Simulation summary

## trigonal H2PSU2 [No. 164]
DFT-r2SCAN results
magnetic moment: 0.00 μB/atom